First-principles data

r²SCAN gives monoclinic Mg2B(100) (C2/m, #12) (t_film = 10.8 Å) a work function of 3.55 eV. r2SCAN+rVV10 gives an Al-on-Pt substitution (next to 6 Se) in a sheet of ordered PtS0.5Se1.5 (substituted fraction x = 1/12) (remark: doubtful) a work function of 6.24 eV. r2SCAN+rVV10+SOC predicts that orthorhombic AuCu3(110) (Pmmm, #47) (t_film = 8.6 Å) has a work function of 5.00 eV. vdW-DF-C09 gives the (101) surface of CoSn2 (I4/mcm) (10.2 Å film) a work function of 4.23 eV.